| Crystal | Symmetry | Functional | Remark | Result |
|---|---|---|---|---|
| RuZn3 | I4/mmm | r²SCAN | - | largest atomic moment 0.72 μB; magnetisation 0.00 T; size of the spin polarisation at Fermi level 0.00 %; lead of parallel spins over the best other order -10 meV per magnetic atom |
| Eu4Hf13N21 | P3 | r²SCAN | the magnetic order is undecided | largest atomic moment 6.30 μB; magnetisation 0.55 T; size of the spin polarisation at Fermi level 100 %; lead of parallel spins over the best other order 3 meV per magnetic atom |
| Co3Ir5 | C2/c | r²SCAN | - | largest atomic moment 2.07 μB; magnetisation 0.83 T; size of the spin polarisation at Fermi level 12 %; lead of parallel spins over the best other order 28 meV per magnetic atom |
| Sc2Hf8Sn2N9 | P4/mmm | r²SCAN | the magnetic order is undecided | largest atomic moment 0.43 μB; magnetisation 0.02 T; size of the spin polarisation at Fermi level 17 %; lead of parallel spins over the best other order 1 meV per magnetic atom |
| Ca₆NiCu₅As₆ | No. 189 | HSE06 | - | largest atomic moment 0.22 μB; magnetisation 0.01 T |
| LiV₇O₁₆ | No. 6 | r2SCAN+U | the magnetic order is undecided | largest atomic moment 1.05 μB; magnetisation 0.17 T; size of the spin polarisation at Fermi level 100 %; lead of parallel spins over the best other order 1 meV per magnetic atom |
| NbCo₄Sb₂Te₂ | No. 84 | r²SCAN | - | largest atomic moment 1.60 μB; magnetisation 0.00 T; size of the spin polarisation at Fermi level 0.00 % |
| MoNi₁₄Si | No. 47 | r²SCAN | - | largest atomic moment 0.86 μB; magnetisation 0.44 T; size of the spin polarisation at Fermi level 66 %; lead of parallel spins over the best other order 5.4 meV per magnetic atom |